Computed values

compound	space group	case	method	remark	shortest interatomic contact [Å]
MgCd2HgSe4	Cm	-	PBEsol	-	2.568
TiMoGe2Si2	C2	-	PBEsol	-	2.528
BiNaO₂	No. 15	-	PBE	-	2.137
CoIr2	C2/c	-	PBEsol	-	2.564
O₄TiZr	No. 13	-	PBE	-	1.933
CoFeNi	No. 12	-	PBEsol	-	2.440
Pd₂Se₃Te	No. 4	-	PBEsol	-	2.534
Ca₂Ge₂Se₃Te₃	No. 8	-	PBEsol	-	2.469
Ge₄Si₂Ta₃	No. 5	-	PBEsol	-	2.547
C₂GeSi₃	No. 9	-	PBEsol	-	1.906
As₃Ga₅Sb₂	No. 5	-	PBE	-	2.497
NbO₅V	No. 8	-	r2SCAN	-	1.600
Pb₆S₅Se	No. 12	-	PBE	-	2.973
C₂CaMgN₄	No. 12	-	PBEsol	-	1.232
AlAs₅Ga₂In₂	No. 8	-	PBEsol	-	2.451
CNNb₄	No. 11	-	r2SCAN	-	2.167
BrKO₄(001) surface	No. 88	9.8 Å thick	PBEsol	doubtful	1.651
CoGe₂Pd	No. 4	-	PBEsol	-	2.349
LiPS₃	No. 12	-	PBE	-	1.997
Li2Ga2Se3S	Cm	-	PBEsol	-	2.286
Al₄GaN₅	No. 12	-	PBE	-	2.026
NaCr2S4	P2/m	-	PBE	-	2.378
CoHf₂Ni₃Si₄	No. 8	-	PBEsol	-	2.223
GaInS₃	No. 12	-	r2SCAN	-	2.268
AlGa₃N₄	No. 8	-	LDA	-	1.879
Mo₃W₂	No. 12	-	PBEsol	-	2.714
C₆Ge₂SiSn₃	No. 8	-	PBE	-	1.879
AgPS₃	No. 12	-	PBEsol	-	2.006
CoRuSi₂	No. 4	-	PBEsol	-	2.303
PtPdSi2	P21/m	-	PBE	-	2.444
Ge₂Sb₂Te₅	No. 8	-	r2SCAN	-	2.711
Si₄TiZr	No. 12	-	PBEsol	-	2.351